Calculated properties

compound; symmetry; system; theory; remark; result; observed
Ni8SbP2; C2/m; -; r²SCAN; -; average DOS within approximately ±0.4 eV of the Fermi level 0.517 states/eV per atom; -
Sn4H8N2S2; C2/c; -; r2SCAN+rVV10+SOC; -; formation energy per atom 0.20 eV atom⁻¹; -
Ag8In3Sn; R3m; -; PET-OMat-S (machine-learned potential); -; average volume per atom 20.8 Å³/atom; -
ZnTiCl6; R-3; -; MS-B86bl; -; calculated VBM–CBM gap 2.09 eV; -
AuCu₅; Pmmn; ε_[001] = +1.5%, uniaxial; EAM (force field); -; average volume per atom 12.6 Å³/atom; -
MoMg6; Fm-3m; -; AM05; doubtful: it includes the strain energy of another functional's geometry; formation energy per atom 0.30 eV atom⁻¹; -
germanium carbide (GeC); P6₃/mmc; ε_[0001] = -2.4%, uniaxial; GFN1-xTB (tight binding); "doubtful: it relaxed to a cell whose proportions differ from the given one's by over 8%; without LO-TO splitting"; top zone-centre optical mode 808 1/cm; -
Ca2BiI; P3m1; -; GGA-PBEsol; -; average volume per atom 38.9 Å³/atom; -
FePt2Ni; P4/mmm; -; PBEsol+SOC; -; total magnetic moment per atom 0.96 μB per atom; -
NbTa₆W₅; Immm; (001)-plane biaxial strain: -1.5%; r2SCAN+SOC; -; average DOS within approximately ±0.4 eV of the Fermi level 0.841 states/eV per atom; -
C₁₈H₈N₄O₂; C2/m; +2% strain along the [100] axis, no transverse cell relaxation; HSE06+D3(BJ); -; calculated VBM–CBM gap 2.86 eV; -
Ni₇Pt; P6̄m2; -; LDA; -; "stiffness matrix element C13 173.5 GPa; stiffness matrix element C33 417.3 GPa; stiffness matrix element C44 63.90 GPa; largest local magnetic moment (spin contribution) 0.694 μ_B; MAE per atom (> 0 for easy axis) 0.003 meV/atom; magnetocrystalline anisotropy energy per unit volume (positive values favor an easy axis) 0.049 MJ/m³"; -
sodium hexafluorotantalate (NaTaF₆); R3̄m; -; PET-MAD-S 1.6 (machine-learned potential); -; wavenumber of the lowest-lying optical phonon at the Brillouin zone centre (negative if imaginary) -143.8 1/cm; -
AgCo₂Hf₂; P4/mbm; -; r²SCAN; -; "Hill-averaged shear modulus GH 67.31 GPa; modulus of elasticity (Hill average) 176.5 GPa; stiffness matrix element C11 224.9 GPa; stiffness matrix element C12 123.7 GPa; stiffness matrix element C13 112.8 GPa; stiffness matrix element C33 257.3 GPa"; -
Ca2SnS2Se2; I4/mmm; -; r²SCAN; -; average volume per atom 26.1 Å³/atom; -
I₆MnRb₂; Fm3̄m; -; GGA-PBEsol; -; total magnetic moment per atom 0.35 μB per atom; -
Ca₂PtRh₃; R3̄m; -; PBEsol+DMFT; -; calculated VBM–CBM gap 0.00 eV; -
Ag₃P₁₁; Cm; (100)-plane biaxial strain: +1%; r²SCAN; -; "onset energy of strong light absorption (abs. coeff. 10/μm) 2.000 eV; reflectance R at λ = 589 nm 37.65 %; index of refraction at 589 nm 4.082; k at 589 nm 0.600; index of refraction at 193 nm 1.851; k at 193 nm 2.130"; -
Bi₄CrTe₇; C2/m; (010)-plane biaxial strain: -0.8%; r²SCAN; -; "average DOS within approximately ±0.4 eV of the Fermi level 0.171 states/eV per atom; spin polarisation near the Fermi level 82.98 %; largest local magnetic moment (spin contribution) 3.821 μ_B; E_strained − E_unstrained 0.703 meV/atom; average in-plane stress (tensile positive) -0.410 GPa"; -
Cu₂MnSe₄Si; I4̄2m; -; AK13; -; total magnetic moment per atom 0.62 μB per atom; -
A15 GeMo₃; -; P = 4.5 GPa; GGA-PBEsol; -; average DOS within approximately ±0.2 eV of the Fermi level 0.513 states/eV per atom; -
NaTlO; Pmmn; -; AM05; doubtful; electron band mass 0.65 m0; -
Ba₂Mg₂Sb₃; C2/m; ε_[001] = +1%, uniaxial; LDA; -; calculated minimum direct band gap 0.293 eV; -
monoclinic bismuth trioxide; -; -; GW (G₀W₀@HSE06); -; calculated VBM–CBM gap 3.48 eV; band gap 2.85 eV (α, monoclinic)
AlPS2Se2; P1; -; MACE-MPA-0 (machine-learned potential); -; average volume per atom 25.6 Å³/atom; -
AuFeTi₄; P4/mmm; -; GGA-PBEsol; -; average DOS within approximately ±0.2 eV of the Fermi level 0.614 states/eV per atom; -
beta-silver aluminium oxide; -; ε_[010] = +1.5%, uniaxial; r²SCAN; -; "median of the energy distribution of optical transitions 8.386 eV; E_strained − E_unstrained 0.860 meV/atom; uniaxial stress σ (positive in tension) 1.542 GPa"; -
Ag2MgCl2Br2; Cmmm; -; GGA-PBEsol; -; B0 36 GPa; -
MgO₄TiV; Cm; -; r²SCAN; not the ground state; total magnetic moment per atom 0.34 μB per atom; -
rocksalt vanadium(III) nitride; -; P = 8 GPa; GGA-PBEsol; -; calculated VBM–CBM gap 0.00 eV; VN (NaCl type, Fm-3m) at ambient pressure: band gap 0 eV (a metal, no gap)
AsCd₂GeP₃Sn; Cm; -; GGA-PBEsol; -; energy difference ΔE with respect to the P1 ordered configuration 37.66 meV/atom; -
Al₃CoCu₃Pt; P4mm; same cell size and shape as CoPtNi₃Al₃; PBEsol+SOC; -; total magnetic moment per atom 0.04 μB per atom; -